Calculated properties

* monoclinic Al3Ga3P2As4 (Cm): GFN1-xTB (tight binding) (remark: without LO-TO splitting) top zone-centre optical mode 386 cm⁻¹
* AlB2-type ZrB2, under biaxial strain of -3.6% in the (0001) plane: PW91 (remark: without LO-TO splitting) top zone-centre optical mode 911 cm⁻¹
* tetragonal CaMgNH (I41md): PET-OMAD-S+D3(BJ) (machine-learned potential) (remark: without LO-TO splitting) top zone-centre optical mode 1091 cm⁻¹
* monoclinic Cd10SSe9 (Cm): Stillinger-Weber (force field) (remark: without LO-TO splitting) top zone-centre optical mode 351 cm⁻¹